First-principles data

monoclinic ordered MnSe1.5S0.5 (Pm) by r2SCAN+rVV10 → principal component of the electric field gradient at the sulfur site -0.90 ×10²¹ V/m², ηQ(S) 0.33, absolute value of the nuclear quadrupole coupling constant of sulfur 1.51 MHz, S NQR frequency ν_NQR (highest line) 0.766 MHz
tetragonal AlNScTi2 (P4/mmm) by DFT-r2SCAN → principal component of the electric field gradient at the nitrogen site 0.70 ×10²¹ V/m², ηQ(N) 0.00, absolute value of the nuclear quadrupole coupling constant of nitrogen 0.344 MHz, N NQR frequency ν_NQR (highest line) 0.258 MHz